Simulation summary

HfO2 [Pca21], La on Hf's site next to Zr on Hf's site, charge 0, spin 1/2, about C1 symmetry, nucleus: Hf with 7 O at 2.01 to 2.32 Å, 2.09 Å from the atom with the most spin; DD-PBE0 on HSE06 geometries (remark: a lower, rearranged state exists; the electron may be partly the host's own; the isotropic part lacks core polarization); ¹⁷⁷Hf isotropic hyperfine parameter a<sub>iso</sub> -23.1 MHz; ¹⁷⁷Hf dipolar HFC A<sub>dip</sub> (A∥ = A<sub>iso</sub> + 2A_dip) -1.00 MHz